compound; symmetry; system; theory; remark; substitution energy [eV]
tetragonal PbTiO₃; -; arsenic at the oxygen position (1-fold site), site fraction 1/18; MACE-MPA-0 (machine-learned potential); -; 5.70
cubic InN; -; sodium at the indium position, site fraction 1/16; rev-vdW-DF2; doubtful: it includes the strain energy of another functional's geometry; 3.12
InGaAlP3; Pm; Sb substituting for Ga (site 1 of 2), 1 in 4; HSE06; doubtful: it includes the strain energy of another functional's geometry; 2.99
NaBiZr2O6; R3; Sn substituting for Bi, 1 in 4; HSE06; -; 0.50
TiSe2; -; P substituting for Se in a sheet, 1 in 24; PET-OMat-S (machine-learned potential); -; 1.38
TaPd₂; #71; lead at the tantalum position, site fraction 1/9; r²SCAN; -; 1.53
ordered Hf₀.₅Ti₀.₅NiGe₂; #99; zirconium at the hafnium position, site fraction 1/4; r²SCAN; -; -0.32
WAl₅; #182; tin at the aluminum position (site 1 of 3), site fraction 1/30; PBEsol; -; 1.30
A15 Mo₃Si; -; manganese at the silicon position, site fraction 1/8; PBEsol; -; 1.77
CaRh2; Fd-3m; Mg substituting for Ca, 1 in 8; PBEsol; doubtful; 0.40
hexagonal ZrO; -; boron at the oxygen position, site fraction 1/18; HSE06; -; 5.91
WAl₁₂; #204; vanadium at the tungsten position, site fraction 1/4; r²SCAN+SOC; doubtful; -0.04
VPd₄Cu₃; #51; chromium at the vanadium position, site fraction 1/4; SevenNet-l3i5 (machine-learned potential); -; 0.43
ordered Rb₀.₅Na₀.₅MgP; #99; barium at the rubidium position, site fraction 1/8; PET-OMat-S (machine-learned potential); -; -0.84
brownmillerite Ca₂Al₂O₅; -; zirconium at the calcium position, site fraction 1/8; HSE06; -; 3.23
Ba₂LaCu₅S₆; #12; nitrogen at the sulfur position (3-fold site), site fraction 1/12; PBEsol; doubtful: it relaxed to a cell whose proportions differ from the given one's by over 8%; 2.80
Rh6B2Sn3Bi2; P-62m; Ag substituting for Rh, 1 in 12; PET-OMat-S (machine-learned potential); -; 1.54
In5GaAs4Sb2; Pmm2; Sn substituting for In (site 1 of 5), 1 in 10; HSE06; doubtful; 1.10
CaScSe₂; #123; sodium at the calcium position, site fraction 1/8; r²SCAN; -; 0.86
Y₂Cr₂C₃; #12; phosphorus at the carbon position (3-fold site), site fraction 1/12; OFR2; doubtful: it includes the strain energy of another functional's geometry; -0.60
TiTa₅Al₂C₄; #156; magnesium at the titanium position, site fraction 1/4; r²SCAN+SOC; doubtful: it includes the strain energy of another functional's geometry; 2.34
VFe4AlSi2; R-3m; Ta substituting for V, 1 in 4; PET-OMat-S (machine-learned potential); -; 0.52
In₂GaAs₂Sb; #25; silicon at the gallium position (next to 4 As), site fraction 1/4; r²SCAN+SOC; doubtful: it includes the strain energy of another functional's geometry; 1.39
LaY2In9; P4/mmm; Zr substituting for Y, 1 in 4; PET-OMat-S (machine-learned potential); -; 0.83
Zr6NO; R-3; As substituting for N, 1 in 4; PBEsol; -; 3.22
ZrSnS₄; #4; scandium at the zirconium position, site fraction 1/4; SG4; -; 0.69
LaRu₂Ga₂; #139; platinum at the ruthenium position, site fraction 1/10; BEEF-vdW; doubtful: it includes the strain energy of another functional's geometry; -1.66
TaPd₇; #12; silver at the palladium position (next to 8 Pd and 4 Ta), site fraction 1/28; r²SCAN+D3(BJ)-ATM+SOC; doubtful: it includes the strain energy of another functional's geometry; 1.11
SnS; #11; phosphorus at the sulfur position, site fraction 1/16; HSE06; doubtful: it includes the strain energy of another functional's geometry; 1.65
LiNbO₂; #160; molybdenum at the niobium position, site fraction 1/13; HSE06; doubtful: it includes the strain energy of another functional's geometry; 3.40
ordered W₀.₇₅Mo₀.₂₅SSe₀.₅Te₀.₅; #156; arsenic at the sulfur position (site 4 of 4), site fraction 1/16; HSE06+D3(BJ); doubtful: it includes the strain energy of another functional's geometry; 1.72
Ti₂Mo₄Si₅; #15; aluminum at the silicon position (next to 6 Mo, 3 Si and 1 Ti), site fraction 1/20; BEEF-vdW; doubtful: it includes the strain energy of another functional's geometry; 0.38